Calculated properties

When interstitial Cl in GaAl3P4 [P-43m] (an ordered alloy, in the growth that favours it most, with chemical potentials relative to the elements of -1.88 eV for Cl) is calculated with r2SCAN with HSE06 band edges (remark: a lower state may be missing; not checked against measurements), the ΔE<sub>f</sub>(q = +1) with the Fermi energy at the VBM is 2.92 eV, the ΔE<sub>f</sub>(q = -1) with the Fermi energy at the VBM is 5.69 eV and the formation energy with the Fermi level at midgap is 4.07 eV.

We ran r2SCAN with HSE06 band edges on a Te-on-Se substitution (Te<sub>Se</sub>) in MgZn<sub>7</sub>Se<sub>8</sub> [F-43m, #216] (ordered-alloy host, Wyckoff position 16e, coordinated by 4 Zn atoms (mean bond length 2.47 Å), growth limit most favourable to the defect, Δμ(Te) = 0 eV, Δμ(Se) = -0.56 eV vs. the elemental phases) (remark: not checked against measurements) and found that its ΔE<sub>f</sub>(q = 0) with the Fermi energy at the VBM is 0.11 eV and its formation energy with the Fermi level at midgap is 0.11 eV.

When Pb on Ga's site in GaAlSb2 [P-4m2] (an ordered alloy, in the growth that favours it most, with chemical potentials relative to the elements of -0.07 eV for Pb and -0.41 eV for Ga) is calculated with r2SCAN+rVV10 with HSE06 band edges (remark: not checked against measurements), the ΔE<sub>f</sub>(q = +1) with the Fermi energy at the VBM is 0.24 eV, the ΔE<sub>f</sub>(q = -1) with the Fermi energy at the VBM is 2.27 eV and the formation energy with the Fermi level at midgap is 0.79 eV.

When a Ta-on-La substitution (Ta<sub>La</sub>) in C-type La<sub>2</sub>O<sub>3</sub> (24d Wyckoff site, 6 O neighbors at an average of 2.45 Å, most favourable growth conditions, Δμ_Ta = 0 eV and Δμ_La = -1.67 eV relative to the elemental phases) is calculated with r2SCAN with HSE06 band edges (remark: a lower state may be missing; not checked against measurements), the ΔE<sub>f</sub>(q = +2) with the Fermi energy at the VBM is -6.20 eV and the formation energy with the Fermi level at midgap is -1.28 eV.